Compound & Functional & Dopant-induced volume change [Å3] & Residual energy (dopant removed) [eV] & Residual volume change after dopant removal (absolute value) [Å3] \\
\hline
P_Si at the a-Ti0.62(Si,Ge)0.38/Si0.5Ge0.5 contact (sample 3, plane 1, site 1, neighbors: 3 Ti, 2 Ge, 1 Si) & r2SCAN & -1.47 & 5e-05 & 0.0061 \\
substitutional B on Si site 1 of plane 4, with 4 Si nearest neighbors, in sample 4 of an amorphous Ni0.50Si0.50 contact to Si & r2SCAN & -12.4 & 0.00082 & 0.28 \\
substitutional B on Si site 12 (8 Ti and 1 Si neighbors) in the film of the amorphous Ti0.50Si0.50/Si contact (sample 18) & r2SCAN & -7.24 & 9e-05 & 0.17 \\
B for Ge in the film (site 1, with 1 Ti and 4 Ge as neighbours) at a contact of amorphous Ti0.33(Si,Ge)0.67 on Si0.5Ge0.5, sample 2 & r2SCAN & -9.99 & -0.00038 & 0.10 \\
substitutional As on Si site 8 of plane 5, with 4 Si nearest neighbors, in wide sample 1 of an amorphous Ti0.50Si0.50 contact to Si & r2SCAN & -0.310 & 0.00042 & 0.26 \\
substitutional C on Si site 4 (1 Ti and 4 Si neighbors) in layer 2 of the a-Ti0.50Si0.50/Si interface (sample 7) & r2SCAN & -3.35 & 0.012 & 2.7 \\
P replacing Si in atomic plane 1 of the interface between amorphous Ti0.50Si0.50 and Si (site 5, coordinated to 1 Ti and 4 Si, wide sample 6) & r2SCAN & -4.04 & 0.0010 & 0.037 \\
substitutional Sb on Si site 1 of plane 3, with 4 Si nearest neighbors, in sample 17 of an amorphous Ti0.50Si0.50 contact to Si & r2SCAN & 9.23 & 0.00083 & 0.11 \\
substitutional Ga on Si site 2 of plane 2, with 4 Si nearest neighbors, in sample 4 of an amorphous Ti0.33Si0.67 contact to Si & r2SCAN & 1.14 & 0.0012 & 0.0091 \\
Ga-for-Ge substitution at plane 3, site 3 (2 Ge + 2 Si coordination) in a-Ti0.50(Si,Ge)0.50-on-Si0.5Ge0.5 contact sample 10 & r2SCAN & -3.86 & 2e-05 & 0.072 \\
substitutional Sb on Si site 1 of plane 4, with 4 Si nearest neighbors, in sample 3 of an amorphous Pt0.50Si0.50 contact to Si & r2SCAN & 8.19 & -0.00049 & 0.055 \\
substitutional P on Si site 1 of plane 5, with 4 Si nearest neighbors, in sample 2 of an amorphous Hf0.50Si0.50 contact to Si & r2SCAN & 2.00 & 0.00025 & 0.33 \\
S for Si in plane 4 (site 1, with 1 Ge and 3 Si as neighbours) at a contact of amorphous Ti0.33(Si,Ge)0.67 on Si0.5Ge0.5, sample 4 & r2SCAN & 6.11 & 0.00064 & 0.080 \\
Al for Si in plane 1 (site 2, with 3 Co and 4 Si as neighbours) at a contact of amorphous Co0.50Si0.50 on Si, sample 1 & r2SCAN & -0.409 & -0.00017 & 0.025 \\
substitutional Sb on Si site 1 of plane 5, with 4 Si nearest neighbors, in sample 2 of an amorphous Mo0.33Si0.67 contact to Si & r2SCAN & 7.04 & 0.017 & 0.14 \\
atom of antimony inserted among 4 Ti, 3 Ge and 3 Si neighbours in a void of the amorphous Ti0.50(Si,Ge)0.50 contact film on Si0.5Ge0.5 (sample no. 17, site no. 3) & r2SCAN & 5.04 & 0.00039 & 0.19 \\